Computed values

formula; functional; remark; result
W(110) on a monoclinic tungsten trioxide-structured WO₃(010) substrate; r²SCAN+rVV10 with HSE06 band edges; -; electron barrier -0.10 eV
Ni(111) [Fm-3m]/MgSe₂(110) [Pa-3] interface; r²SCAN+rVV10; this method failed a lab check: work of separation; work of separation 2.00 J/m²
Ca/BP(110); r²SCAN with HSE06 band edges; "this method failed a lab check: a barrier's change between two contacts on one III–V crystal; this method failed a lab check: a barrier's change between two nitrides or other such compounds on Si or Ge"; "electron barrier 1.29 eV; hole barrier 0.65 eV"
Ga3Co on amorphous HfO2; DFT (r2SCAN); "a learned potential made the glass; this method failed a lab check: effective work function on HfO₂"; effective work function 3.822 eV
Rh(111) on MgF2(101) (rutile structure); r²SCAN+rVV10; this method failed a lab check: a work of adhesion's change between two substrates; "work of separation 0.57 J/m²; work of adhesion (at most twice the metal's surface energy) 0.57 J/m²; contact angle 142 degrees"
YGa on GaN(000-1); DFT (r2SCAN); -; interface energy 0.72 J/m²
SiGe(110) [F-43m]/Pb₃O₄(100) [Pbam]; r²SCAN+rVV10 with HSE06 band edges; -; "valence offset (film less substrate) 1.19 eV; conduction offset (film less substrate) 0.46 eV"
Tl(0001) on a Si₃N₄(10−10) (β-silicon nitride type) substrate; r²SCAN+rVV10; -; spacing 2.15 Å